yttrium manganese selenide (Y<sub>2</sub>MnSe<sub>4</sub>) [Fd-3m, cubic] was studied in r2SCAN+rVV10, where its NN Mn–Se separation equals 2.56 Å and its NN Y–Se separation equals 2.85 Å.
Within r2SCAN+rVV10, AgH2Cl4 [P-1] is found to have a NN H–Cl separation of 1.30 Å and a NN Ag–Cl separation of 2.46 Å.
Within r2SCAN, Ca<sub>2</sub>Pd<sub>2</sub>Cu intermetallic [Fdd2, orthorhombic] is found to have a NN Pd–Cu separation of 2.53 Å and a NN Ca–Pd separation of 3.00 Å.
Sb<sub>4</sub>PTe<sub>7</sub> [P-3m1, trigonal] was studied in r2SCAN+rVV10, where its NN P–Te separation equals 2.89 Å and its NN Sb–Te separation equals 2.99 Å.
Within r2SCAN+U, lanthanum yttrium copper oxide (La<sub>3</sub>YCu<sub>2</sub>O<sub>8</sub>) [P4mm, tetragonal] is found to have a NN Cu–O separation of 1.98 Å, a NN Y–O separation of 2.27 Å and a NN La–O separation of 2.36 Å.
Within r2SCAN, SrCu<sub>4</sub>Zn<sub>9</sub> intermetallic [I4/mcm, tetragonal] is found to have a NN Cu–Zn separation of 2.48 Å, a NN Zn–Zn separation of 2.53 Å and a NN Sr–Zn separation of 3.43 Å.
Within r2SCAN+rVV10, C11H15ClN2O2 [P21/m] is found to have a NN H–N separation of 1.01 Å, a NN C–H separation of 1.08 Å, a NN O–N separation of 1.24 Å, a NN C–N separation of 1.34 Å, a NN C–C separation of 1.37 Å and a NN C–Cl separation of 1.74 Å.
Ta4ZnB [P4/mcc, No. 124] was studied in r2SCAN, where its NN Ta–B separation equals 2.43 Å and its NN Zn–Zn separation equals 2.48 Å.
Within r2SCAN, YNi3ZnAl [P2/m] is found to have a NN Ni–Al separation of 2.45 Å, a NN Ni–Ni separation of 2.45 Å, a NN Ni–Zn separation of 2.51 Å and a NN Y–Ni separation of 2.86 Å.
La4Ag2InAl [R-3m] was studied in r2SCAN, where its NN La–Al separation equals 3.27 Å, its NN La–Ag separation equals 3.31 Å and its NN La–In separation equals 3.38 Å.
Within r2SCAN, Sr2Rh7P6 [P-421m] is found to have a NN P–P separation of 2.29 Å, a NN Rh–P separation of 2.30 Å and a NN Sr–P separation of 3.21 Å.
LaNiZn intermetallic [C2/m, monoclinic] was studied in r2SCAN, where its NN Ni–Zn separation equals 2.46 Å and its NN La–Ni separation equals 2.64 Å.
Within r2SCAN, syngenite K<sub>2</sub>Ca(SO<sub>4</sub>)<sub>2</sub>·H<sub>2</sub>O is found to have a NN H–O separation of 0.98 Å, a NN S–O separation of 1.47 Å, a NN Ca–O separation of 2.39 Å and a NN K–O separation of 2.68 Å.
Within r2SCAN, Sc<sub>6</sub>GaAl intermetallic [P4/mmm, tetragonal] is found to have a NN Sc–Ga separation of 3.11 Å, a NN Sc–Sc separation of 3.11 Å and a NN Sc–Al separation of 3.12 Å.
bismuth magnesium protactinium oxide (BiMgPaO<sub>6</sub>) [P312, trigonal] was studied in r2SCAN, where its NN Mg–O separation equals 2.09 Å, its NN Bi–O separation equals 2.10 Å and its NN Pa–O separation equals 2.20 Å.
lithium zirconium tin sulfide (Li<sub>2</sub>ZrSn<sub>3</sub>S<sub>6</sub>) [C2/m, monoclinic] was studied in r2SCAN, where its NN Zr–S separation equals 2.57 Å, its NN Li–S separation equals 2.59 Å and its NN Sn–S separation equals 2.72 Å.
Ce<sub>2</sub>GeTaN<sub>5</sub> [Cmc2<sub>1</sub>, orthorhombic] was studied in r2SCAN, where its NN Ge–N separation equals 1.86 Å, its NN Ta–N separation equals 1.97 Å and its NN Ce–N separation equals 2.39 Å.
Within r2SCAN, magnesium rhodium plutonium oxide (MgRhPuO<sub>6</sub>) [P-31c, trigonal] is found to have a NN Rh–O separation of 2.01 Å, a NN Pu–O separation of 2.03 Å and a NN Mg–O separation of 2.11 Å.
bcc thallium metal was studied in r2SCAN, where its NN Tl–Tl separation equals 3.39 Å.
Within r2SCAN+rVV10, thallium indium gallium bromide (TlInGa<sub>2</sub>Br<sub>8</sub>) [I-4m2, tetragonal] is found to have a NN Ga–Br separation of 2.34 Å, a NN In–Br separation of 3.29 Å and a NN Tl–Br separation of 3.30 Å.
Within r2SCAN+U, MgNiFe4O8 [C2/m, No. 12] is found to have a NN Fe–O separation of 1.88 Å, a NN Mg–O separation of 2.06 Å and a NN Ni–O separation of 2.06 Å.
ThFe<sub>2</sub>Al<sub>10</sub> intermetallic [Cmcm, orthorhombic] was studied in r2SCAN, where its NN Fe–Al separation equals 2.53 Å, its NN Al–Al separation equals 2.58 Å and its NN Th–Al separation equals 3.13 Å.
Within r2SCAN, lutetium yttrium nitride (LuYN<sub>2</sub>) [R-3m, rhombohedral] is found to have a NN Lu–N separation of 2.39 Å and a NN Y–N separation of 2.43 Å.
Within r2SCAN, LiCsSeO<sub>4</sub> [P31c, trigonal] is found to have a NN Se–O separation of 1.64 Å, a NN Li–O separation of 1.94 Å and a NN Cs–O separation of 3.13 Å.
bismuth iridium bromide (BiIrBr<sub>6</sub>) [C2, monoclinic] was studied in r2SCAN+rVV10, where its NN Ir–Br separation equals 2.50 Å and its NN Bi–Br separation equals 2.85 Å.
CaYPtZn [Amm2] was studied in r2SCAN, where its NN Pt–Zn separation equals 2.65 Å, its NN Y–Pt separation equals 2.97 Å and its NN Ca–Zn separation equals 3.02 Å.
Within r2SCAN+rVV10, cesium lead sulfide (Cs<sub>5</sub>Pb<sub>2</sub>S<sub>4</sub>) [C2/m, monoclinic] is found to have a NN Pb–S separation of 2.60 Å and a NN Cs–S separation of 3.32 Å.
Nb<sub>2</sub>CrFe<sub>3</sub> intermetallic [R-3m, rhombohedral] was studied in r2SCAN, where its NN Fe–Fe separation equals 2.43 Å, its NN Cr–Fe separation equals 2.44 Å and its NN Nb–Fe separation equals 2.84 Å.
rubidium actinium protactinium telluride (Rb<sub>3</sub>Ac<sub>2</sub>PaTe<sub>6</sub>) [C2/m, monoclinic] was studied in r2SCAN+rVV10, where its NN Pa–Te separation equals 3.20 Å, its NN Ac–Te separation equals 3.33 Å and its NN Rb–Te separation equals 3.62 Å.
Within r2SCAN, protactinium neptunium oxide (PaNp<sub>2</sub>O<sub>6</sub>) [Immm, orthorhombic] is found to have a NN Pa–O separation of 2.28 Å and a NN Np–O separation of 2.38 Å.
Within r2SCAN+rVV10, rubidium thallium neptunium sulfide (Rb<sub>2</sub>Tl<sub>3</sub>NpS<sub>6</sub>) [C2/m, monoclinic] is found to have a NN Np–S separation of 2.48 Å, a NN Tl–S separation of 2.93 Å and a NN Rb–S separation of 3.25 Å.
Within r2SCAN+rVV10, Cs2Na2P2Se6 [C2/m] is found to have a NN P–Se separation of 2.19 Å, a NN Na–Se separation of 2.85 Å and a NN Cs–Se separation of 3.61 Å.